Calculated properties

r²SCAN gives the (001) orthorhombic Ru2Rh surface in Cmcm (10.7 Å film) a WF of 5.13 eV.